Simulation summary

Calculations on Si_Bi in Ba2SrNBi (#10) (sublattice concentration 1/6) with DFT (PBEsol) yield a unit cell dimension a of 5.216 Å, a lattice parameter b of 5.395 Å, a cell parameter along the c axis of 5.455 Å, a ⟨dNN⟩ (dopant site, 12-fold coordination) of 3.724 Å and a relative change in volume per atom of -1.412 %.
With PET-OMat-S (machine-learned potential), we obtain for ZrTa2Ir2Ga2 (#166) (remark: without LO-TO splitting) an ω_max(Γ) of 211 1/cm.